DFT results

According to PBEsol, a sheet of In6Se3Te2S has an in-plane ⟨Y2D⟩ of 47.76 N/m.

At the Stillinger-Weber (force field) level, a two-dimensional (2D) nanosheet of Mo3SeS5 shows an in-plane ⟨Y2D⟩ of 97.20 N/m.